Computed values

r²SCAN gives a film with its surfaces parallel to the (10$\bar{1}$0) planes of Ti$_{2}$Rh$_{3}$Cu (slab thickness ca. 7 Å, Miller indices {211} in the underlying cubic lattice, Au substitution at the outermost Cu positions) a WF of 4.2 eV.
r²SCAN predicts that the (110) surface plane of NiAu$_{2}$Sn$_{4}$ [C2/m, No. 12] (7.7 Å thick film) has a WF of 4.3 eV.